Simulation summary

* Ir4Cu3O12 in Im-3, double counting: fixed, kelvin: 600: PBEsol+DMFT at 600 K with a fixed double counting, paramagnetic paramagnet's gap by DMFT 0.0 eV, mass enhancement by DMFT 1.2, electronic heat capacity coefficient γ by DMFT, per formula unit 46.8 mJ/(mol K²), paramagnet's largest lasting local moment along one axis by DMFT 0.3 μB, largest instantaneous local moment along one axis by DMFT 0.85 μB
* PtFe3 in I4/mmm, double counting: fixed, kelvin: 1200: PBEsol+DMFT at 1200 K with a fixed double counting, paramagnetic paramagnet's gap by DMFT 0.0 eV, paramagnet's largest lasting local moment along one axis by DMFT 2.4 μB, largest instantaneous local moment along one axis by DMFT 2.67 μB